Calculated properties

According to transition-state theory with Eckart tunneling on PBE0-D3(BJ)//ωB97X-D3(BJ), the oxidative addition RhCl(CO)(g) + HBr(g) → RhHBrCl(CO)(g) (remark: the same calculation in ωB97M-V missed its lab check on rates; needs a change of spin, so may be far slower; may be far slower at low pressure; a path in another spin may be far faster) has a log10 of the HPL rate coefficient (cm³ molecule⁻¹ s⁻¹) on the triplet PES at 100 °C of -12.5, a log10 of the HPL rate coefficient (cm³ molecule⁻¹ s⁻¹) on the triplet PES at 200 °C of -12.3, a log10 of the HPL rate coefficient (cm³ molecule⁻¹ s⁻¹) on the triplet PES at 300 °C of -12.1 and a log10 of the HPL rate coefficient (cm³ molecule⁻¹ s⁻¹) on the triplet PES at 400 °C of -12.0.